Simulation summary

Compound & Symmetry & Functional & Result \\
\hline
Ba2YAlO5 & P21/c & r²SCAN & average net Bader charge per Ba atom 1.55 e; average net Bader charge per Y atom 2.20 e; average net Bader charge per Al atom 2.54 e; average net Bader charge per O atom -1.57 e \\
tetragonal As1 O1 Ru1 Tb1 & P4/nmm, #129 & r²SCAN & Re(ε) at 633 nm 17; imaginary dielectric function ε_2(633 nm) 13 \\